DFT results

rupture of the Si–N linkage of SiF₃–NHSi(NH₂)₃ (a molecular model of silicon nitride) by HF and H₃O⁺ acting together in water, with 3 extra water molecules treated explicitly, 1 mol L⁻¹ preassembled etchant, via an associative pathway by LC-ωPBE-D3(BJ)/SMD//B3LYP-D4 (remark: this method missed its lab check) → Gibbs energy of the third intermediate relative to the separated reactants (adduct, 25 °C) -93.9 kJ/mol, Gibbs energy of the fourth intermediate relative to the separated reactants (adduct, 25 °C) -84.2 kJ/mol, Gibbs energy of the fifth transition state relative to the separated reactants (Si-N breaks, 25 °C) -73.3 kJ/mol, Gibbs energy of the product complex relative to the separated reactants (25 °C) -101.9 kJ/mol
wet-etch step in which H₃PO₄ in water breaks the Si-O bond of the SiO₂ cluster model SiF₃-OSi(OH)₃, 2 additional explicit water molecules, 1 M etchant, associative mechanism by LC-ωPBE-D3(BJ)/SMD//B3LYP-D4 (remark: this method missed its lab check) → Gibbs energy of the third intermediate relative to the separated reactants (adduct, 25 °C) 32.0 kJ/mol, Gibbs energy of the product complex relative to the separated reactants (25 °C) 24.0 kJ/mol